1. reaction Ir(C2H4)2(acac)* → Ir(C2H4)2* + acac* on Ir(211) precovered with 1.6 acac per nm², 1.82 nm² cell, acac: acetylacetonate: harmonic transition-state theory on optB88-vdW//rev-vdW-DF2 (remark: the same calculation in rev-vdW-DF2 missed its lab check on clean surfaces' barriers; the layer has a lower arrangement that the search missed; the layer rearranges into a higher form than its reference, and a lower one may exist; the search may have missed a lower arrangement of the layer; DFT didn't follow the whole path; may be too fast, as any rise to the separated fragments isn't counted) decadic logarithm of the forward rate coefficient in s⁻¹ at 200 °C 7.4, decadic logarithm of the forward rate coefficient in s⁻¹ at 300 °C 8.0, decadic logarithm of the forward rate coefficient in s⁻¹ at 400 °C 8.5, log10(reaction probability per collision from the gas) at 300 °C, site blocking by the layer ignored 0.0